When CaTaNbRu3 (I4/mmm) is calculated with SCAN+rVV10, the DOS near E_F (about ±0.4 eV) is 0.533 states/eV per atom.
When Au4Hf2Se5S (Pm) is calculated with HSEsol, the computed lowest direct bandgap is 0.714 eV.
We ran r2SCAN on BaFeTeO6 (P312) and found that its formation energy is -1.85 eV per atom.
When Au3PdIn2 (P3m1) is calculated with r2SCAN (remark: doubtful: it includes the strain energy of another functional's geometry), the formation energy is -0.14 eV per atom.
When Ta2Co3Si (P63/mmc) is calculated with rMS-RPBEl, the atomic volume is 12.5 Å^3/atom.
We ran r2SCAN on In3Ga3PSb5 (Pmm2) and found that its reflectance at 589 nm is 70.65 %, its index of refraction n for 589 nm light is 3.065, its Im(ñ) at 589 nm is 5.025 and its Im(ñ) at 193 nm is 2.339.
We ran HSE06 on Co2NiCuAl4 (Pmm2) and found that its bulk modulus B is 173 GPa.
When Ge7Sn (P-43m) is calculated with SCAN, the DOS near E_F (about ±0.2 eV) is 0.026 states/eV per atom.
We ran HSE06+D3(BJ) on C9H5N (P-1) (remark: doubtful) and found that its conduction-band effective mass is 1.95 m₀.
When CaSnO3 (R-3) (-1.5% biaxial strain in the (0001) plane) is calculated with HSE06, the strain perpendicular to the (0001) plane is 1.313 %.
When BaSrCa2As2O (I4mm) is calculated with SevenNet-l3i5 (machine-learned potential), the softest optical mode frequency at q = 0 (negative if unstable) is 62.34 1/cm.
When Ca5Mg4Al (P4/mmm) is calculated with HSE06, the computed band gap is 0.00 eV.